Crystal  Space group  Case  Functional  Remark  Result
the gas-phase abstraction SiH(N(CH3)2)3 + H → SiH(N(CH2)(CH3))(N(CH3)2)2 + H2  -  -  ωB97X-D3(BJ)  -  activation entropy ΔS‡ at 298 K and 1 bar for the doublet pathway from isolated reactants -89.5 J/(mol K); zero-point energy correction to the activation enthalpy from separated reactants (doublet pathway) -5.4 kJ mol⁻¹
In$_{2}$O$_{3}$ (Ia-3) at a substitutional Bi doping level of 1.9×10²¹/cm³ (6.25% of In positions)  -  ordered neutral dopants, site CN = 6 (O neighbors), undoped-host lattice (r2SCAN), site sym. -3, w/o SOC  HSE06 on r²SCAN geometries  not checked against measurements  calculated energy gap of the pure host crystal 2.587 eV
cubic yttrium oxide  Ia-3  Si$_\text{Y}$–Al$_\text{Y}$, charge 0, spin 1/2, on the Y site with 6 O at a mean 2.28 Å and the Y site with 6 O at a mean 2.28 Å, about C1 symmetry, nucleus: Al with 5 O at 1.84 to 2.08 Å, part of the defect, 5.55 Å from the atom with the most spin  DD-PBE0 on HSE06 geometries  this charge is never the stable one  spin density integrated over the atom's Voronoi cell 0.000 electrons
carbon  Fd-3m  V$_\text{C}$–Mg$_\text{C}$, lowest formation energy configuration for each q  r2SCAN  the spin is unsure  relaxation volume ΔV$_{rel}$ of the 0 charge state 6.1 Å^3; biaxial strain coefficient of the formation energy, (001) plane, tensile strain positive, charge state q = 0 -308 meV/%; strain sensitivity of the defect formation energy under [110] uniaxial tensile stress, signed minimum over orientations (q = 0) -190 meV/%; maximum ∂E$_{form}$/∂ε over orientations, uniaxial tension along [110] with lateral relaxation, charge state 0 -114 meV/%
titanium aluminide  P4/mmm  L1₀ structure, [100] tensile loading, all other stress components relaxed  r2SCAN  run without spin, though a magnetic state lies lower at the highest stress  minimum phonon frequency over q-points commensurate with a small supercell at a tensile strain of 10% (excluding acoustic modes at Γ, imaginary given as negative) 3.11 THz; minimum phonon frequency over q-points commensurate with a small supercell at a tensile strain of 12.5% (excluding acoustic modes at Γ, imaginary given as negative) 2.55 THz
Al/Cu-terminated η2-CuAl(001) (axes b < c < a) with adsorbed cyclo[CCHCHCHCHCHCHCH]  -  -  rev-vdW-DF2  -  shortest C-Al distance (adsorbate C, surface Al) 2.01 angstrom; d$_{max}$(C-C) within the adsorbate 1.44 angstrom
a-InGaO (In:Ga = 1:5)  -  O atom (neighbours Ga at 1.93 Å (which has 4 O), Ga at 1.96 Å (4 O), Ga at 2.00 Å (5 O); 1.98 Å from the defect) at an O vacancy (charge +2; the missing O was bonded to 3 Ga; nearest metals Ga at 1.8 Å, Ga at 2.0 Å, Ga at 2.3 Å, Ga at 2.5 Å and Ga at 3.2 Å)  HSE06 on r²SCAN geometries  such values missed their lab check; a learned potential made the glass; includes a lasting rearrangement of the glass  ¹⁷O quadrupolar coupling constant C_Q 4.90 MHz; quadrupole asymmetry parameter η 0.85
amorphous In-Ga-Zn-O (In:Ga:Zn = 10:1:1)  -  O atom (bonded to 1 In, 1 Ga and 1 Zn; 3.72 Å from the defect) at interstitial H (charge -1; as a hydroxyl; nearest metals In at 2.4 Å, In at 2.7 Å, In at 2.8 Å, Ga at 2.9 Å and In at 3.4 Å)  r2SCAN  such values missed their lab check; a learned potential made the glass; the structure isn't a minimum in HSE06; it may ionize in a larger cell; metals trap two of the electrons, and in HSE06 such forms are almost never as stable as charge +1; includes a lasting rearrangement of the glass  ¹⁷O quadrupolar coupling constant C_Q 4.92 MHz; quadrupole asymmetry parameter η 0.51
dangling bond of Ge3≡Ge• type near the Ge(001)/HfO$_{2}$ interface  -  0.6 Å into the Ge from interface 1, the upper (001) face of Ge against HfO2, total charge 0, reaction: Ge-H → bare Ge + H in a nearby bond  RPBE  one path at one site in one model; not checked against measurements  energy difference between final and initial states, E$_{f}$ − E$_{i}$ 0.92 eV
gas-phase dissociative ionization e⁻ + LaCp2H → LaCp2 + H⁺ + 2 e⁻  -  -  ωB97M-V//ωB97X-D3(BJ)  not checked against measurements  thermochemical threshold at 0 K 16.47 eV
pre-reaction complex of the gas-phase protolysis Mo(CH$_{3}$O)Cl$_{4}$ + CH$_{3}$OH → Mo(CH$_{3}$O)$_{2}$Cl$_{3}$ + HCl  -  in the doublet electronic state  ωB97X-D3(BJ)  -  r(H–Cl) for the bond made in the reaction 2.39 angstrom; MBO of the H–Cl bond that forms in the reaction 0.04
zircon-type hafnium silicate  -  point defect Gd$_\text{Hf}$  HSE06  a lower state may be missing; the host's gap may be too narrow; not checked against measurements; 4f levels left out  (+/-) CTL above the VBM 0.35 eV; (+/-) CTL below the CBM 6.90 eV
added Ni atom in a-Si:H (H content 10 at.%)  -  E$_{F}$ halfway between the valence and conduction band edges  DD-PBE0 on r²SCAN geometries  not checked against measurements; a learned potential made the glass  minimum-energy charge state q 0.00 e
a-GaZnO (Ga:Zn = 1:1)  -  O atom (of a hydroxyl; neighbours Ga at 1.88 Å (which has 4 O), Zn at 1.94 Å (4 O); H at 0.981 Å; 0.98 Å from the defect) at interstitial H (charge +1; as a hydroxyl; nearest metals Zn at 2.3 Å, Zn at 2.3 Å, Ga at 2.4 Å, Zn at 2.5 Å and Ga at 3.0 Å)  r²SCAN with a full core hole  such values missed their lab check; a learned potential made the glass  O K-edge XANES onset shift (same atom, with defect minus without) 1.91 eV; O K-edge absorption centroid shift relative to the same atom without the defect 1.23 eV
reaction AlH3(N(CH3)3)* → AlH3* + N(CH3)3* on Al-terminated Al3Ti(110) precovered with 17.9 Ti per nm²  -  A = 1.4 nm²  harmonic transition-state theory on r²SCAN+rVV10//rev-vdW-DF2  the same calculation in rev-vdW-DF2 missed its lab check on clean surfaces' barriers; the surface itself rearranges; the program warned about an electronic state; may be too fast, as any rise to the separated fragments isn't counted; further bonds break past the saddle  log10 of the reactive sticking coefficient at 300 °C 0.0
copper dialuminide  I4/mcm  random distribution of Ga on the Al sublattice, c = 24.8/100 per lattice site, or 37% relative to Al sites only  PBEsol  -  closest Ga···Ga contact 2.61 angstrom; shortest Ga–Cu distance 2.53 angstrom; shortest Ga–Al distance 2.63 angstrom; closest Cu···Cu contact 2.40 angstrom; shortest Cu–Al distance 2.52 angstrom; closest Al···Al contact 2.69 angstrom